Task: estimate the HSE06 on r2SCAN+rVV10 geometries result for a substrate-free Hf0.5Zr0.5O2 film 2 cation layers thick, cut parallel to the (101) plane of the tetragonal P42/nmc crystal (top and bottom each with 4 replacement(s) of one O by 2 F per 45 Å² cell, alternating atomic layers of Hf and Zr, (hkl) in the 3.6 × 3.6 × 5.2 Å setting) (remark: not checked against measurements; the film left that phase as it relaxed, and what it became depends on the search; the phase may yet survive in DFT).
Answer: excess energy per surface area (mean of both faces, relative to the crystal and free HF and H2O at 0 K) -1.162 J/m², energy relative to the bulk monoclinic (P21/c) phase and free HF and H2O at 0 K -692.6 meV per cation, energy change from the bare film (per O replaced by 2 F, taking up HF and giving off H2O, negative if favorable) -1.606 eV and magnitude of the difference between its faces' vacuum levels 0.00 eV

Q: What does HSE06 on r2SCAN+rVV10 geometries give for a free-standing (001) film of 5 cation layers cut from polar orthorhombic (Pca21) ZrO2 (polar axis c, bare, faces named by its polarization as cut) (remark: not checked against measurements; the film left that phase as it relaxed, and what it became depends on the search)?
A: The excess energy per surface area (mean of both faces, relative to the crystal) is 1.656 J/m², the energy relative to the bulk monoclinic (P21/c) phase is 614.5 meV per cation and the vacuum level at the polarization's positive face minus that at its negative face is -0.28 eV.

Task: estimate the r2SCAN+rVV10 result for the 4-cation-layer unsupported (011) slab of polar Pmn2_1 HfO2 (indexing cell: 3.4 × 5.1 × 3.8 Å, surfaces: bare, face naming: by as-cut polarization) (remark: not checked against measurements; the film left that phase as it relaxed, and what it became depends on the search).
Answer: excess energy per surface area (mean of both faces, relative to the crystal) 1.273 J/m², energy relative to the bulk monoclinic (P21/c) phase 541.5 meV per cation and vacuum level at the polarization's positive face minus that at its negative face 0.00 eV